First-principles data

compound, space group, system, functional, remark, result
"amorphous mixed oxide of indium, gallium and zinc in the atomic proportions 4:1:1", -, "H atom (neighbours In at 1.72 Å (which has 5 O); nearest O at 2.35 and 2.82 Å) at an O vacancy with one H 3.2 Å away (charge -1; as H on metal; the missing O was bonded to 2 In, 1 Ga and 1 Zn; the metals nearest to the vacant site are Ga at 1.5 Å, In at 1.9 Å, In at 2.1 Å, Ga at 3.7 Å and In at 3.8 Å)", DFT-r2SCAN, "such values missed their lab check, which had only other elements; a learned potential made the glass; it may ionize in a larger cell; metals trap two of the electrons, and in HSE06 such forms are almost never as stable as charge +1; includes a lasting rearrangement of the glass", ²H quadrupole coupling constant C_Q 0.066 MHz; ηQ 0.03
"Li in bcc Mo at the Σ = 3 symmetric tilt boundary, GB plane (111), rotation axis [1-10]", -, area per solute atom of 0.69 nm², DFT-PBEsol, the same calculation in r2SCAN missed its lab check, "minimum segregation energy over all sites, relative to a substitutional site in bulk Mo (negative if bound) -0.43 eV"
InP, F-43m, "Ge on In's site at the P core of the Lomer edge dislocation, Burgers vector 1/2⟨110⟩, line along ⟨110⟩, glide plane (001), core structure: 5/7 ring, one defect per 16.7 Å of line", HSE06 on r²SCAN geometries, "the same calculation in r2SCAN missed its lab check in Si; includes the potential of a charged line, which depends on the cell; the crystal between the cell's cores is strongly sheared", "defect–dislocation binding energy at EF = EV + 0.44 eV, positive for attraction 0.61 eV; defect–dislocation binding energy at EF = EV + 0.91 eV, positive for attraction 0.61 eV"
α-quartz silica, -, "substitutional hafnium impurity at the silicon site next to a substitutional magnesium impurity at the silicon site (Hf_Si–Mg_Si), charge -1, spin 1/2, about C1 symmetry, nucleus: Si with 4 O at 1.61 to 1.65 Å, 4.15 Å from the atom with the most spin", DFT-HSE06, "HSE06, which gave the structure, may spread the hole too far", net spin within the atom's Voronoi cell 0.000 electrons
a-Ga-Zn-O (cation ratio Ga:Zn = 1:2), -, "O atom (neighbours Zn at 1.93 Å (which has 4 O), Zn at 1.94 Å (4 O), Zn at 1.96 Å (4 O), Zn at 2.05 Å (5 O); 2.56 Å from the defect) at an O vacancy (charge 0; the missing O was bonded to 1 Ga and 3 Zn; nearest metals Ga at 1.4 Å, Zn at 1.6 Å, Zn at 2.2 Å, Zn at 2.3 Å and Zn at 3.2 Å)", r²SCAN with half a core hole, such values missed their lab check; a learned potential made the glass, defect-induced shift of the same atom's O K-edge onset -0.26 eV; shift in the center of gravity of the O K-edge absorption relative to the same atom without the defect -0.21 eV
an extra Rh atom in amorphous ZrSiO4, -, "charge +1, mean over cells", HSE06 on r²SCAN geometries, not checked against measurements; a learned potential made the glass, diffusion barrier for 10 Å of travel starting at the global-minimum site 1.88 eV
"Ca/Hf co-doped zinc-blende Al0.75Sc0.25N (4.17% Ca and 4.17% Hf, as fractions of cation sites)", -, "fully relaxed Al32Sc12Hf2Ca2N48 supercell, one special quasi-random structure", HSE06 on r²SCAN+rVV10 geometries, not checked against measurements, total energy difference with respect to the wurtzite phase 130.1 meV per formula unit
amorphous In-Ga oxide (In:Ga = 2:1), -, "O atom (bonded to 5 In; 2.97 Å from the defect) at interstitial H (charge +1; as a hydroxyl; nearest metals Ga at 2.6 Å, In at 2.7 Å, In at 2.8 Å, In at 2.8 Å and Ga at 3.1 Å)", DFT-r2SCAN, "not checked against measurements; a learned potential made the glass; without the cell's charged background, about 0.2 eV higher per unit of positive charge; with the core hole its sign may differ", "ΔEB(O 1s, initial state) with respect to the pristine-film O average 0.23 eV; initial-state ΔBE(O 1s) vs. the same atom without the defect 0.09 eV"
interstitial Ga in amorphous NbN, -, "geometry-optimized from the largest cavities, site average", DFT-r2SCAN, this method missed its lab check; a learned potential made the glass; other atoms move most in some hops; single hops understate the barrier to diffusion, "single-hop diffusion barrier, easiest hop 2.09 eV"
O_i near the a-HfO2/1L-WSe2 interface, -, "layer: amorphous HfO2, distance from interface 2: 6.8 Å, bonded atoms: 2 Hf + 1 O (charge 0), 3 Hf (charge -2)", HSE06+D3(BJ), one site in one model; one charge is only metastable; its depth differs with its charge; this method missed its lab check; includes rebonding, mass-weighted structural difference between the equilibrium geometries in charge states 0 and -2 17.5 amu^½ Å
single In atom adsorbed on Ru(10-10), -, -, DFT-PBEsol, -, "dTS(ad–Ru), shortest, lowest-barrier hop 2.61 Å; adatom height at the transition state of the easiest hop, relative to the clean surface's outermost atom 1.81 Å; Bader charge at the transition state of the lowest-barrier hop 0.32 e; adatom local spin magnetic moment, magnitude, by Hirshfeld analysis at the saddle of the minimum-barrier hop 0.00 Bohr magnetons"
amorphous In-Ga-Zn oxide (In:Ga:Zn = 5:1:6), -, "O atom (bonded to 1 In and 3 Zn; 3.45 Å from the defect) at an O vacancy holding one H (charge +1; as H on metal; the missing O was bonded to 3 In; nearest metals In at 2.1 Å, In at 2.3 Å, In at 2.5 Å, Zn at 3.4 Å and In at 3.5 Å)", HSE06 on r²SCAN geometries, such values missed their lab check; a learned potential made the glass, ¹⁷O NMR quadrupolar coupling parameter C_Q -2.68 MHz
reaction Co(iPr-amd)2(g) + 3/2 chd(g) → Co(s) + 21/2 C2H4(g) + 4 HCN(g), -, "chd: 1,3-cyclohexadiene, iPr-amd: N,N'-diisopropylacetamidinate", ωB97M(2) with measured sublimation enthalpies, the same calculation in ωB97M-V missed its lab check, ΔH_298K for the reaction 11.33 eV
reaction Ir(MeCp)(chd)* → Ir(cyclo[CH2CHCHCHCHCH])(MeCp)* + H* on Ir(211) precovered with 7.7 CO per nm², -, "1.82 nm² cell, chd: 1,3-cyclohexadiene", optB88-vdW//rev-vdW-DF2, the same calculation in rev-vdW-DF2 missed its lab check on clean surfaces' barriers; the clean surface's value is doubtful; it binds differently on the clean surface, "change in transition-state energy from the clean surface, with both energies relative to the gas 2.23 eV"
α-Al2O3, R-3c, "Cl on O's site next to Y on Al's site, charge 0, spin 1/2, about C1 symmetry, nucleus: O with 3 Al at 1.80 to 1.91 Å and 1 Y at 2.16 Å, 2.16 Å from the atom with the most spin", PBEsol on HSE06 geometries, "this charge is never the stable one; the sign means little, as η is near 1", quadrupolar coupling constant χ of oxygen-17 -2.56 MHz
subsurface O interstitial in Si-terminated C49-TiSi2(021), -, "axes a < c < b, the most weakly bound atom of an adsorbed layer of 9.8 O atoms/nm² (8 per cell), with the others left on the surface, most stable site up to 2.37 Å deep", rev-vdW-DF2, "the real surface would probably be partly covered by its own adatoms; the layer reconstructs the surface, and other reconstructions may be lower; a whole plane shifted sideways, so it may depend on the slab's size; metastable, as a structure with another adatom moved lies over 1 eV lower", largest shift in a host atom's position caused by all oxygen atoms in the cell 1.04 Å; energy cost of the host-lattice distortion caused by all O atoms in the cell together 4.67 eV